Crystal & Functional & Distance to the nearest Co atom (at the easiest hop's saddle) [Å] & Height above the clean surface's outermost atom (at the easiest hop's saddle) [Å] & Bader charge (at the easiest hop's saddle) [e] & Magnitude of its Hirshfeld spin moment (at the easiest hop's saddle) [μB] \\
\hline
single Cu adatom on fcc Co(100) & RPBE & 2.37 & 1.95 & -0.04 & 0.06 \\